First-principles data

amorphous HfO2 with 6.7 OH/nm², reaction [C4H9S]* + Y(MeCp)3 → MeCp* + [C4H9S]Y(MeCp)2 (Y(MeCp)3 = tris(methylcyclopentadienyl)yttrium) at a full inhibitor layer of butanethiol (bound by BuSH + OH* → C4H9S* + H2O; 3.3 per nm²), at a gas pressure of 10 Pa, in a 1.19 nm² simulation cell
functional: transition-state theory on optB88-vdW//r²SCAN+rVV10
remark: not checked against measurements; in the adsorbed product the ligand only bridges to the surface; one patch of a glass that a learned potential made; with estimated vibrations
Arrhenius-form activation energy for release of the gaseous product from the surface at 250 °C: 1.69 eV
log10 of the first-order rate constant for desorption of the gaseous product in s⁻¹ at 250 °C: 5.0

amorphous SiO2 with 4.1 OH/nm², reaction O-[C10H23Si]* + HfCp(NMe2)3 → O-Hf(C5H5)(NMe2)2* + [C10H23Si]NMe2 (HfCp(NMe2)3 = (cyclopentadienyl)tris(dimethylamido)hafnium) at a full inhibitor layer of (dimethylamino)dimethyl(octyl)silane (bound by SiMe2(nOct)(NMe2) + H* → SiC10H23* + C2H7N; 2.8 per nm²), simulation cell cross-section 1.45 nm²
functional: ωB97M-V//r²SCAN+rVV10
remark: not checked against measurements; a higher saddle may lie on the way; an unconfirmed saddle; one patch of a glass that a learned potential made; the slab has a lower form
ΔE_TS (vs. separated reactants): 1.88 eV
E_TS − E_IS, with the adsorbed state as initial state (IS): 3.12 eV

W(110) (clean surface), reaction AlMe2(OiPr) → AlMe(OiPr)* + Me* (AlMe2(OiPr) = isopropoxodimethylaluminium) at a full inhibitor layer of butanethiol (bound by BuSH → C4H9S* + ½ H2; 6.1 per nm²), less one molecule per cell,, simulation cell cross-section 1.48 nm²
functional: optB88-vdW//r²SCAN+rVV10
remark: not checked against measurements; from a constrained structure, not a true saddle; the inhibitors move aside, over an unknown barrier; the reference layer relaxed to a lower form; the top may be a constrained point on the way into the layer
ΔE_TS (vs. separated reactants): 0.03 eV
inhibitor-induced shift in transition-state energy (inhibited minus uninhibited surface, each at its best site): 2.57 eV

bare TiN(100), MoCl5 adsorbed on a full inhibitor layer of diethyl sulfide (bound by Et2S → C2H5S* + C2H5*; 2.2 per nm²), 1.78 nm² cell
functional: optB88-vdW//r²SCAN+rVV10
remark: not checked against measurements
energy change on adsorption of the intact molecule (negative if bound): -3.25 eV

bare Cu(110), MoCl5 adsorbed on a full inhibitor layer of aniline (bound by aniline → C6H6N* + ½ H2; 3.7 per nm²), less one molecule per cell,, 1.08 nm² cell, gas at 10 Pa
functional: transition-state theory on optB88-vdW//r²SCAN+rVV10
remark: not checked against measurements; with estimated vibrations
log10(θ) at adsorption-desorption equilibrium for the intact molecule, 400 °C, reactions ignored: 0.0

Ru(0001) (clean surface), reaction Ru(tmm)(CO)3 → C7H5O3Ru* + H* (by C-H scission; Ru(tmm)(CO)3 = tricarbonyl(trimethylenemethane)ruthenium) at a full inhibitor layer of 1-octanethiol (bound by OctSH → C8H17S* + ½ H2; 5.7 per nm²), less one molecule per cell,, at a gas pressure of 10 Pa, in a 1.57 nm² simulation cell
functional: transition-state theory on optB88-vdW//r²SCAN+rVV10
remark: not checked against measurements; a higher saddle may lie on the way; from a constrained structure, not a true saddle; the inhibitors move aside, over an unknown barrier; the reference layer relaxed to a lower form; the top may be a constrained point on the way into the layer; with estimated vibrations
log10[k(250 °C)/s⁻¹] for the adsorbed precursor state reacting: -1.8